Q: What does PBEsol give for Bi_Si (site 1 of 3) in Y2PtNi3Si4 [P-4m2, No. 115] (on 1 of 16 sublattice sites)?
A: The density of states within about 0.4 eV of the Fermi level is 0.478 states/eV per atom.

Q: What does r²SCAN give for neutral H_i in Ti2InN [R3m, No. 160] (supercell size: 28 atoms)?
A: The density of states within about 0.4 eV of the Fermi level is 0.478 states/eV per atom.

Q: What does r²SCAN give for Pt substituting for Pd (next to 2 Al, 7 Pd and 4 Sc) in Sc2Pd5Al [Pbam] (1 in 20)?
A: The density of states within about 0.4 eV of the Fermi level is 0.495 states/eV per atom.

Q: What does PBEsol give for neutral V_Pd in Pd2Ag5 [C2/m, No. 12] (supercell size: 28 atoms)?
A: The density of states within about 0.4 eV of the Fermi level is 0.289 states/eV per atom.